Al16Ti7TaO40 (Fmm2) was studied in r2SCAN meta-GGA, where its energy of formation equals -3.26 eV per atom.

Within r2SCAN meta-GGA, Ti4CO (P-3m1) is found to have an energy of formation of -1.31 eV per atom.

SrMgPd (Pnma) was studied in r2SCAN meta-GGA, where its energy of formation equals -0.54 eV per atom.

Within r2SCAN meta-GGA, scandium(III) sulfide(103) (Fddd) is found to have a surface energy of 0.56 J/m².

Within r2SCAN meta-GGA, LaPO (Cmcm) is found to have a net moment of 0.00 μB per atom.

Within r2SCAN meta-GGA, Magnéli phase V6O11 is found to have a net moment of 0.47 μB per atom.

K3AuTe (Cmcm) was studied in r2SCAN meta-GGA, where its shear modulus equals 7 GPa and its Young's modulus equals 19 GPa.

Within r²SCAN+U, NiNb2O6 (Pbcn) is found to have a bulk modulus of 166 GPa.

Within r2SCAN meta-GGA, TaNb2Pd (Cmmm) is found to have a density of 11.48 g/cm³, an energy above competing phases of 27 meV/atom, a cohesive energy of 6.41 eV/atom and a states at Fermi level of 0.81 per eV per atom.

MgCu2-type YNi2 was studied in r2SCAN meta-GGA, where its energy of formation equals -0.37 eV per atom.

Within r2SCAN meta-GGA, Rh3Sn2(20-21) (P-3m1) is found to have a work function of 4.41 eV.

RbKZnI4 (P21/m) was studied in r²SCAN+rVV10, where its volume equals 41.3 Å³ per atom.

Os2Ge (Pnma) was studied in r2SCAN meta-GGA, where its calculated band gap equals 0.00 eV.

Cu2CdSiTe2S2(100) (C2) was studied in r2SCAN meta-GGA, where its ionization potential equals 4.89 eV.

Within r2SCAN meta-GGA, AgZn3InS5 (P1) is found to have an energy of the cheapest swap of two unlike atoms of 0.12 eV.

Within r²SCAN, harmonic, NbSi (Cmcm) is found to have a lowest optical phonon at Γ (negative if imaginary) by r2SCAN of 189 cm⁻¹, a highest phonon at Γ without the LO shift by r2SCAN of 462 cm⁻¹, a lowest phonon among the waves that double the cell (negative if imaginary) by r2SCAN of 61 cm⁻¹, a most imaginary phonon (negative, or 0 if there is none) by r2SCAN of 0 cm⁻¹, a top of the phonon spectrum by r2SCAN of 480 cm⁻¹ and a mean phonon frequency by r2SCAN of 264 cm⁻¹.

ScAlB3 (R-3m) was studied in r2SCAN meta-GGA, where its bulk modulus equals 174 GPa.

Within r²SCAN+rVV10, against HSE06's band edges, interstitial O (O_i) in AgCd2AlTe4 (I-42m) is found to have a defect's acceptor level, above the valence-band top of 1.28 eV and a defect's deepest level, from the nearer band edge of 0.55 eV.

Within r2SCAN meta-GGA, MgHf3N4(100) (Cmmm) is found to have a surface energy of 1.52 J/m².

Er2GaAl3(11-23) (R-3m) was studied in r2SCAN meta-GGA, where its surface energy equals 1.42 J/m².

The (001) surface of Cu3SiO4 (Cccm) was studied in r²SCAN+U+rVV10, where its surface energy equals 1.20 J/m².

Within HSE06 with spin-orbit coupling where it matters, averaged at 300 K, over all directions, TlTeS (P21/c) (carriers: holes) is found to have a mean hole mass in HSE06 of 0.34 mₑ.

CuC6O4N6H4 (C2/m) was studied in HSE06 hybrid DFT, where its calculated least direct gap equals 3.71 eV.

gamma-Y2Si2O7 (P21/c) was studied in HSE06 hybrid DFT, where its calculated least direct gap equals 6.80 eV.